DFT results

1. V_O with 2 added H near the a-HfO$_{2}$/a-InGa$_{3}$Zn$_{2}$O$_{8}$ interface, depth in a-InGa$_{3}$Zn$_{2}$O$_{8}$ = 1.4 Å, relative to interface 1: r2SCAN (remark: one site in one model; includes a wider rearrangement of the stack; a lower structure may be missing; the passivant doesn't stay bonded at the defect; binding against interstitial H probably comes from the glass's unlike sites, not an attraction; not checked against measurements) binding energy (positive if bound) relative to 2 separate atoms of interstitial H 4.9 Å into the amorphous InGa3Zn2O8 (Fermi level at mid-gap of amorphous InGa3Zn2O8) 0.73 eV